We ran r²SCAN on KHfO(AsO4) (space group C2/c) and found that its EFG tensor eigenvalue V_zz for K is -3.11 ×10²¹ V/m², its η of the EFG at K is 0.93, its size of the K NMR quadrupolar coupling C_Q is 4.53 MHz, its highest zero-field quadrupole resonance frequency of the K nuclei is 2.57 MHz, its EFG tensor eigenvalue V_zz for Hf is -57.4 ×10²¹ V/m² and its η of the EFG at Hf is 0.45.